[HSE06] F4 Mn1 Na1 [P2_1/c, monoclinic]: theoretical energy gap = 3.90 eV